Simulation summary

r2SCAN on r2SCAN+rVV10 geometries run on bare (010) face of beta-Ga₂O₃, surface Ga atom (bonded to 3 O, and to N of the adsorbate; 0.3 Å below the adsorbate-free surface's top heavy atom) beside reacted SiH(NMe2)3 (split into C4H12N2Si (on Ga and O), H (on Ga) and C2H6N (on Ga)), coverage 0.73 per nm² (remark: the surface is metastable, as it has a lower form; other products may be lower) finished: Bader atomic charge q(Ga) in the electronic ground state = 1.81 e, Bader charge of Ga with the core hole (hole charge included) = 2.17 e
hybrid DFT (HSE06) run on monoclinic HfO2 (space group P21/c), Ba on Hf's site next to interstitial H, charge 0, spin 1/2, about C1 symmetry, nucleus: O with 1 O at 2.04 Å and 4 Hf at 2.12 to 2.77 Å, with the most spin (remark: this charge is never the stable one) finished: ¹⁷O principal hyperfine coupling constant (smallest in magnitude) = 2.06 MHz, principal component of A(¹⁷O) with the second-largest magnitude = 3.77 MHz, ¹⁷O principal hyperfine coupling constant (largest in magnitude) = -259 MHz, A_iso^core(¹⁷O) = 75.2 MHz
DFT (r2SCAN) run on V_O with added Se near the a-SiO₂/a-InGaZnO₄ interface, 0.8 Å into the amorphous InGaZnO4 from interface 1 (remark: one site in one model; a lower structure may be missing; not checked against measurements) finished: passivation reaction energy (negative if exothermic) exchanging atoms with trigonal Se (Fermi level at mid-gap of amorphous InGaZnO4) = 0.86 eV, ΔE for passivation by H₂Se with H₂ released, negative if exothermic, EF at mid-gap of a-InGaZnO₄ = 0.70 eV
transition-state theory with Eckart tunneling on ωB97M-V//ωB97X-D3(BJ) run on the gas-phase protolysis Sn(CH3)4 + CH3SH → Sn(CH3S)(CH3)3 + CH4 (remark: this method missed its lab check on rates) finished: log10 per-collision reaction probability (HPL, 100 °C) = -26.9, log10 per-collision reaction probability (HPL, 200 °C) = -22.3, log10 per-collision reaction probability (HPL, 300 °C) = -19.2, log10 per-collision reaction probability (HPL, 400 °C) = -17.0